Formula & Symmetry & Case & Functional & Remark & Result \\
\hline
HfTiN2 & R-3m & - & r2SCAN meta-GGA & - & density of states within about 0.4 eV of the Fermi energy 0.399 states/eV per atom \\
Fe2Pd9Ni & P4/mmm, No. 123 & neutral Ni vacancy (V_Ni), vs. pure elements, 48 atoms/cell & r2SCAN meta-GGA & - & E_form 0.92 eV \\
Y2Cu2Ga(100) surface & Immm, No. 71 & 4.1 Å thick film & r2SCAN meta-GGA & - & vacuum work function 3.22 eV \\
NbPtAu & Cmcm, No. 63 & - & DFT (PBEsol) & - & mean atomic volume 16.1 Å^3/atom \\
RuPdO4(100) surface & Cmmm, No. 65 & 9.5 Å thick film & r2SCAN meta-GGA & - & average nearest-neighbor distance ⟨d_NN⟩ 1.931 Å; film thickness measured between the outermost atomic centers 8.828 Å; shortest nearest-neighbor distance 1.809 Å \\
BaSr2RhO5 & Immm, No. 71 & - & SevenNet-0 (machine-learned potential) & - & K_0 100 GPa \\
CaAlAsO & P63mc, No. 186 & - & r2SCAN meta-GGA & - & mean atomic volume 18.5 Å^3/atom \\
alpha-FeMoO4 & C2/m & Al substituting for Fe (site 1 of 2), 1 in 4 & DFT-LDA & doubtful: it includes the strain energy of another functional's geometry & substitution energy E_sub -4.46 eV \\
Ta2Se3(110) surface & P21/m, No. 11 & 5.9 Å thick film & r2SCAN meta-GGA & - & E_vac − E_VBM 4.45 eV \\
CaCu2O3(100) surface & Pmmn, No. 59 & 6.1 Å thick film & DFT (PBEsol) & - & γ_surf 0.82 J m⁻² \\
MgMnTeO6 & P312, No. 149 & - & EV93 & not the ground state & highest spin moment of any atom 2.742 Bohr magnetons \\
ordered Mg0.25Zn0.75Te & Amm2, No. 38 & Cu-on-Zn substitution (Cu_Zn) (site 2 of 2), 1 in every 12 substituted & r2SCAN+D3(BJ) & - & substitution energy E_sub 1.50 eV \\
ordered GeSe0.25Te0.75 & Cm, No. 8 & P-on-Se substitution (P_Se), 1 in every 4 substituted & BLYP & doubtful: it includes the strain energy of another functional's geometry & substitution energy E_sub 1.52 eV \\
CoPdSi4 & R-3m & neutral Co vacancy, 24-atom cell, from the pure elements & SevenNet-l3i5 (machine-learned potential) & - & E_form 2.07 eV \\
MnSb2Te4 & P-1, No. 2 & Cr-on-Mn substitution (Cr_Mn) (site 2 of 2), 1 in every 4 substituted & r2SCAN meta-GGA & not the ground state; doubtful: it includes the strain energy of another functional's geometry & substitution energy E_sub 0.56 eV \\
ordered Hf0.5Ti1.5CN & P4/mmm, No. 123 & neutral Hf-on-Ti antisite (Hf_Ti) (next to 4 C and 2 N), vs. pure elements, 32 atoms/cell & DFT (PBEsol) & - & E_form -0.02 eV \\